Computed values

1. YNi2P2 [I4/mmm, No. 139], cell and coordinates from the r²SCAN meta-GGA: r2SCAN + Boltzmann transport with a constant mean free path (remark: this method missed its lab check) Hall carrier density at 295 K from the absolute value of the average Hall coefficient 2.12 ×10²² cm⁻³, Hall mobility μH at 295 K per nanometer of mean free path 1.88 cm² V⁻¹ s⁻¹
2. amorphous HfO2 with 6.7 F/nm², reaction Hf(OCH3)3* + F* + Si(CH3)3(OCH3)(g) → Hf(OCH3)4* + SiF(CH3)3(g) at a top Hf atom (originally bonded to 5 F and 1 O), 1.19 nm² surface cell: rev-vdW-DF2//r2SCAN+rVV10 (remark: not checked against measurements; one patch of a glass that a learned potential made; the surface is metastable, as it has a lower form) reaction energy ΔE for taking up the ligand -0.22 eV
3. aqueous conversion of [Ga(HP2O7)(OH)(H2O)3]⁻ (octahedral, singlet, ligand bound by 2 phosphoryl O, protonated at phosphoryl O) to [Ga(H2P2O7)(OH)2(H2O)2]⁻ (octahedral, singlet, ligand bound by 2 phosphoryl O, protonated at phosphoryl O ×2), balanced by liquid water; ligand, in any protonation state: pyrophosphate: ωB97M-V/SMD//B3LYP-D4 with no outer waters (remark: not checked against measurements) Gibbs energy change under standard-state conditions at 25 °C 2.4 kJ mol⁻¹
4. polar orthorhombic (Pca21) ZrO2 with Si on 6.25% of the cation sites, (001) film, -1% epitaxial strain, one Zr30Si2O64 SQS supercell: r2SCAN+rVV10 effective CN of Si 4.9, average length of bonds to Si 1.734 Å, effective CN of Zr 6.5, average length of bonds to Zr 2.127 Å, effective CN of O 3.1, average length of bonds to O 2.079 Å
5. copper impurity at the CSL Σ3 (112)[1-10] symmetric tilt boundary in face-centred cubic iridium, on the most open Ir site of the GB, 1 solute/0.72 nm²: r²SCAN (remark: this method missed its lab check) E_seg relative to a substitutional site in bulk Ir (negative if bound) -0.09 eV
6. 4H-SiC [P63mc], B on C's site next to O on C's site, 4H polytype, charge +1, Cs symmetry, local vibrational mode: the only one, mainly a stretch of Si-B: RPBE at r2SCAN's lattice (remark: may lie within the host's longitudinal optical band) mode frequency (harmonic) 967 cm-1
7. amorphous Si3N4 with 4.3 NH2 and 4.3 NH per nm², reaction [C7H5O2]* + HfCl4 → Cl* + [C7H5O2]HfCl3 at a full inhibitor layer of benzoic acid (bound by PhCOOH + NH2* → C7H5O2* + NH3; 4.3 per nm²), less one molecule per cell,, 1.16 nm² cell: optB88-vdW//r2SCAN+rVV10 (remark: not checked against measurements; its edge-sharing tetrahedra may be unusually reactive; one patch of a glass that a learned potential made; the slab has a lower form) ΔETS (vs. separated reactants) 1.21 eV, barrier height measured from the adsorbed state 1.97 eV, reaction energy from the separated reactants to the adsorbed products -0.02 eV, ΔE_rxn (separated reactants → separated products) 0.48 eV
8. SiHF adsorbed on Si-terminated ZrSi2(021) (axes c < a < b): rev-vdW-DF2 (remark: this method missed its lab check) E_f [HF(g)/SiH4(g)/H2(g) reference] -1.88 eV
9. bare TiN(100), RuO4 adsorbed on a full inhibitor layer of 3-hexyne (bound by hexyne → C6H9* + ½ H2; 2.8 per nm²), 1.78 nm² cell: transition-state theory on rev-vdW-DF2//r2SCAN+rVV10 (remark: not checked against measurements; its electronic state is in doubt; with estimated vibrations) Arrhenius E_des for intact molecular desorption at 250 °C 3.68 eV, decadic logarithm of the molecular desorption rate constant in s⁻¹ at 150 °C -26.0, decadic logarithm of the molecular desorption rate constant in s⁻¹ at 250 °C -17.6, decadic logarithm of the molecular desorption rate constant in s⁻¹ at 350 °C -12.0
10. (Mg, La) co-substituted perovskite SrTiO3 (1 Mg on Ti sites and 2 La on Sr sites per 8 formula units), lowest-energy config. found, stress σ = 0, s.g. P1: r2SCAN+rVV10 (remark: not checked against measurements) O weight at the valence band maximum (VBM) 0.96, Ti-projected weight of the conduction band edge 0.93
11. low-density amorphous InGaZnO4 (5.53 g/cm³), O atom (neighbours In at 2.12 Å (which has 4 O), In at 2.13 Å (5 O), In at 2.16 Å (5 O), Zn at 2.29 Å (4 O); 2.56 Å from the defect) at interstitial H (charge -1; as H on metal; nearest metals Zn at 1.6 Å, In at 2.0 Å, Zn at 3.2 Å, Zn at 3.3 Å and In at 3.7 Å): HSE06 ΔSCF on r2SCAN geometries (remark: not checked against measurements; a learned potential made the glass; usually not the lowest form at this charge; without the cell's charged background, about 0.2 eV higher per unit of positive charge) oxygen 1s core-level binding energy minus its mean value in the film without defects -0.84 eV
12. gas-phase dissociative electron attachment e⁻ + SiMe3(CF3) → SiMe2(CF3) + CH3⁻: ωB97M-V//ωB97X-D3(BJ) (remark: not checked against measurements) Eth (thermochemical, 0 K) 4.04 eV
13. cubic aluminum arsenide, Ni_{i}, charge q = 0, n_def = 1×10²⁰ cm⁻³: HSE06 (partly with r2SCAN force constants) + T-matrix and Boltzmann transport (remark: the same calculation in r2SCAN missed its lab check; rough, as an atom is too loosely held to be harmonic) κ_lat at 300 K with boundary scattering (L = 20 nm) 7.04 W/m-K, κ_lat at 300 K with boundary scattering (L = 100 nm) 14.3 W/m-K, κ_lat at 300 K with boundary scattering (L = 1000 nm) 24.8 W/m-K
14. atomic S adsorbed on bare CoSi2(111), ending in a Si-Co-Si trilayer, coverage 0.91 per nm²: r2SCAN+rVV10 (remark: not checked against measurements; a bond of the surface opens) Ead (negative values indicate attraction to the surface) -4.91 eV
15. the reaction CCC* → C2* + C* on Mo(321): harmonic transition-state theory on RPBE//rev-vdW-DF2 log10 kf(200 °C) in s⁻¹ 8.7, log10 kf(300 °C) in s⁻¹ 9.5, log10 kf(400 °C) in s⁻¹ 10.1, base-10 logarithm of the per-site reverse rate constant in s⁻¹ at 300 °C and unit coverages 4.6
16. *CH3N → *CH2N + *H on the Al/Ni-terminated NiAl(110) facet: harmonic transition-state theory on rev-vdW-DF2 (remark: this method missed its lab check on barriers) log10 kf(200 °C) in s⁻¹ 3.7, log10 kf(300 °C) in s⁻¹ 5.3, log10 kf(400 °C) in s⁻¹ 6.4, base-10 logarithm of the per-site reverse rate constant in s⁻¹ at 300 °C and unit coverages 7.7
17. Ni–Cu pair (neutral atoms, isolated), lowest-lying state found, measured from the free-atom dissociation limit: scalar-relativistic Hartree-Fock (remark: not checked against measurements) pair interaction energy at an interatomic distance of 0.6 Å 651.5 eV, pair interaction energy at an interatomic distance of 0.7 Å 380.1 eV, pair interaction energy at an interatomic distance of 0.8 Å 230.8 eV, pair interaction energy at an interatomic distance of 0.9 Å 140.7 eV, pair interaction energy at an interatomic distance of 1 Å 87.06 eV, pair interaction energy at an interatomic distance of 1.1 Å 54.63 eV
18. amorphous 4:2:3 indium-gallium-zinc oxide, O atom (bonded to 1 In, 1 Ga and 2 Zn; 3.32 Å from the defect) at an O vacancy (charge +2; the missing O was bonded to 2 In and 1 Zn; nearest metals Zn at 2.0 Å, In at 2.4 Å, In at 2.6 Å, In at 3.1 Å and Zn at 3.1 Å): r²SCAN (remark: not checked against measurements; a learned potential made the glass; without the cell's charged background, about 0.2 eV higher per unit of positive charge; with the core hole its sign may differ) initial-state ΔBE(O 1s) vs. the O mean in the defect-free film -0.20 eV, initial-state O 1s core-level binding energy shift relative to the same atom in the defect-free structure -0.26 eV
19. SiGe (space group F-43m) doped with 3.7×10²⁰ cm⁻³ Bi occupying 1.56% of the Ge sublattice, atomically ordered alloy, neutral dopants on a regular lattice, r2SCAN cell of the dopant-free crystal, SOC off: HSE06 on r2SCAN geometries (remark: not checked against measurements) EF − E_CBM 0.133 eV
20. amorphous 1:4:1 indium-gallium-zinc oxide, O atom (neighbours Ga at 1.81 Å (which has 3 O), Zn at 2.00 Å (5 O), Ga at 2.06 Å (5 O); 3.2 Å from the defect) at an O vacancy holding one H (charge 0; as H on metal; the missing O was bonded to 3 Ga; nearest metals Ga at 1.8 Å, Ga at 2.0 Å, Ga at 2.3 Å, In at 2.9 Å and Zn at 3.1 Å): HSE06 on r2SCAN geometries (remark: not checked against measurements; a learned potential made the glass; the structure isn't a minimum in HSE06; this form is never the stable one in HSE06) ¹⁷O isotropic hyperfine coupling constant -52.6 MHz, ¹⁷O HFC tensor principal value of least magnitude -34.1 MHz, ¹⁷O hyperfine principal value (intermediate in magnitude) -34.5 MHz, ¹⁷O hyperfine tensor eigenvalue of greatest magnitude -89.1 MHz
21. gaseous BI, name: boron monoiodide: ωB97X-D3(BJ) Hirshfeld atomic charge of B -0.01 e, Hirshfeld atomic charge of I 0.01 e
22. Pb(C3H4N2)(H2O)5²⁺ (aq), pentagonal pyramidal, singlet, ligand bound by 1 ring N, protonated at ring N; ligand, in any protonation state: pyrazole: B3LYP-D4/C-PCM with 12 explicit outer waters Pb–N(ligand ring) bond length (mean) 2.469 Å, mean Pb–O(aqua) distance 2.696 Å, number of solute–outer water hydrogen bonds with the solute as donor 10, H-bond count with outer waters (solute as acceptor) 4
23. amorphous SiO2 surface with an OH density of 4.1 nm⁻², reaction O-H* + SiH3(NiPr2) → O-SiH2(NiPr2)* + H2 (SiH3(NiPr2) = (diisopropylamino)silane), 1.45 nm² supercell: rev-vdW-DF2//r2SCAN+rVV10 (remark: r2SCAN+rVV10 missed its lab check on barriers; one patch of a glass that a learned potential made; the adsorbed and transition states count from slightly different forms of the surface; the slab has a lower form) barrier height measured from the adsorbed state 1.51 eV
24. the reaction PF3* → PF2* + F* on Si-terminated tetragonal MoSi2(112): RPBE//rev-vdW-DF2 (remark: not checked against measurements) ΔE_rxn (species adsorbed separately) -1.53 eV